| formula | symmetry | theory | result |
|---|---|---|---|
| CaMgRh4 | F-43m | r²SCAN | absorption of a small sphere in water (400 to 700 nm) 15 μm²/μm³; absorption of a small sphere in water (700 to 1350 nm) 2.4 μm²/μm³ |
| Y3Fe8Co | R-3m | r²SCAN | formation energy 0.0 eV per atom |
| Ba3AgSn | P2_1/m | r²SCAN | field gradient Vzz (Ag) -12.6 ×10²¹ V/m²; field gradient's asymmetry (Ag) 0.55; field gradient Vzz (Sn) -5.86 ×10²¹ V/m²; field gradient's asymmetry (Sn) 0.47 |
| RbInI4 | R3c | r²SCAN+rVV10 | electron density of states mass 0.89 m_e; effective density of conduction states at 300 K 2.1e+19 per cm³; distance to the next conduction band 0.06 eV; hole mass 4.1 m_e; hole density of states mass 4.4 m_e; effective density of valence states at 300 K 2.3e+20 per cm³ |